Simulation summary

Compound, System, Method, Remark, "log10 k_fwd (k_fwd in s⁻¹, adsorbed reactant) at 250 °C"
hydroxylated monoclinic ZrO2(-111) with 4.5 bridging OH nm⁻², "reaction aniline → NHPh* + H* (by N-H scission), 1.33 nm² cell, gas at 10 Pa", transition-state theory on rev-vdW-DF2//r²SCAN+rVV10, this method missed its lab check on sticking probabilities; includes a rearrangement of the surface; with estimated vibrations, 4.9